Computed values

We ran r²SCAN on the (101) facet of tetragonal Mg4GaSn intermetallic (P4/mmm) (11.4 Å film) (remark: doubtful) and found that its DOS within ~0.2 eV of EF is 0.472 states/eV per atom.